Crystal	Space group	System	Functional	Result
In2AlAsSb2	I-4m2	(100) surface, 4.4 Å film	HSE06	ionization potential (IP) 5.25 eV
monoclinic LaCoN3(0 1 0) surface	No. 12	4.0 Å film	r2SCAN+rVV10	E_vac − E_CBM 2.47 eV
monoclinic Mo3WSe6S2	No. 8	-	r2SCAN+D3(BJ)	mean nearest-neighbour (NN) distance of sulfur for a coordination number of 3 2.407 angstrom; mean nearest-neighbour (NN) distance of selenium for a coordination number of 3 2.524 angstrom
tetragonal Sc4ZrRh5(1 0 1) surface	No. 123	12.4 Å film	r²SCAN	work function φ 3.48 eV